Calculated properties

Task: estimate the HSE06 result for Mg on Ga's site with added H near the interface of pseudomorphic Al0.25Ga0.75N on GaN(0001) (in the GaN, 3.7 Å away from interface 1 with Al0.25Ga0.75N, gallium face (0001)) (remark: one site in one model; not checked against measurements).
Answer: final-minus-initial energy of the passivation reaction, exchanging atoms with molecular H2, at E_F = E_v + E_g/2 of GaN -0.06 eV

Task: estimate the HISS result for missing In atom with 3 H atoms added, near the boundary of amorphous HfO2 on amorphous In2O3 (depth in a-In2O3 = 3.0 Å, relative to interface 1) (remark: one site in one model; includes a wider rearrangement of the stack; an unsure charge correction; not checked against measurements).
Answer: ΔE of the passivation reaction with H2 molecules as reference, E_F = midgap of a-In2O3 (ΔE < 0 exothermic) -7.98 eV